Calculated properties

Task: estimate the DFT-LDA result for ScInSi$_2$O$_7$ [#5] (remark: doubtful: it includes the strain energy of another functional's geometry).
Answer: energy of mixing from In2Si2O7 and Sc2Si2O7 in the C2/m structure 2.106 meV/atom